RPBE//rev-vdW-DF2 run on reaction Ru(tmm)(CO)3* → Ru(tmm)(CO)2* + CO* on Ru(10-15) precovered with 8.9 CO per nm², 1.69 nm² cell, tmm: trimethylenemethane (remark: an adsorbed state may be short-lived; the reactant is unbound in this method, so this means little) finished: transition-state energy relative to the adsorbed reactant = 0.36 eV
optB88-vdW//rev-vdW-DF2 run on SiFI2 adsorbed on the Co/Si-terminated CoSi2(110) surface (remark: the same calculation in rev-vdW-DF2 missed its lab check) finished: formation energy referenced to gas-phase HF, SiH4, HI and H2 = -4.26 eV
HSE06 run on N-for-Si substitution near the SiO2/Si(001) interface, 1.5 Å deep in the Si from interface 2, site with 2 O and 2 Si bonds (remark: one site in one model; one charge is only metastable; includes a wider rearrangement of the stack; its rebonding leaves an atom further out short of a bond; this method missed its lab check) finished: configuration-coordinate difference ΔQ between the +1 and 0 charge states = 2.4 amu^½ Å
HSE06 on r²SCAN geometries run on amorphous In-Ga-Zn oxide (In:Ga:Zn = 5:1:3), O atom (neighbours Zn at 1.93 Å (which has 4 O), Zn at 1.97 Å (4 O), Zn at 1.98 Å (4 O), In at 2.40 Å (5 O); 3.06 Å from the defect) at an O vacancy (charge 0; the missing O was bonded to 3 In and 1 Zn; nearest metals Zn at 1.7 Å, In at 2.0 Å, In at 2.2 Å, In at 2.8 Å and Zn at 3.0 Å) (remark: such values missed their lab check; a learned potential made the glass; it may ionize in a larger cell) finished: NQCC C_Q for ¹⁷O = 5.56 MHz, asymmetry ηQ of the quadrupole coupling tensor = 0.48
rev-vdW-DF2 run on bare (110)-oriented RuAl surface, ordered monolayer of the thiol C4H10S (R-SH → RS* + ½ H2, R = butyl), molecular coverage 5.32 nm⁻², 2 per periodic cell (remark: r2SCAN+rVV10's magnetism here may be an artefact) finished: gauche defect count of the molecular tails = 0 per cell, average number of bonds anchoring the adsorbate to the surface = 2 per molecule, mean d(S_mol–Ru_surf) = 2.35 Å
optB88-vdW on rev-vdW-DF2 geometries run on bare θ-TaN(0001), ending in Ta, ordered monolayer of the thiol C6H6S (R-SH → RS* + ½ H2, R = phenyl), 3.84 molecules per nm², 2 per cell (remark: not checked against measurements; noisy by about 0.05 eV) finished: bare-surface work function Φ0 = 5.26 eV
r2SCAN run on OsAl (Pm-3m), Rh_Os center finished: QTAIM atomic charge q(Rh) = -1.75 e, local magnetic moment on Rh = 0 μB, relaxation volume = -0.4 Å^3, shortest rhodium-aluminum distance = 2.60 Å, shortest rhodium-osmium distance = 3.00 Å
transition-state theory on rev-vdW-DF2 with r²SCAN+rVV10's prefactor run on single fluorine adatom on a bare NiAl(110) surface (remark: the same calculation in r2SCAN+rVV10 missed its lab check on barriers) finished: jump rate per path in the next-easiest direction after the easiest at 25 °C = 3.4e-05 s⁻¹, jump rate per path in the next-easiest direction after the easiest at 100 °C = 0.079 s⁻¹, jump rate per path in the next-easiest direction after the easiest at 250 °C = 550 s⁻¹, jump rate per path in the next-easiest direction after the easiest at 400 °C = 76000 s⁻¹